- LiC6 (P6/mmm), r2SCAN structure: PBEsol + Boltzmann transport with a constant mean free path (remark: the same calculation in r2SCAN missed its lab check; so anisotropic that a polycrystal's value can lie far from the mean) 1/(e·abs(mean R_H)) at 295 K 2.45 ×10²² cm⁻³, Hall mobility per nm of mean free path at 295 K 2.02 cm²/(V s)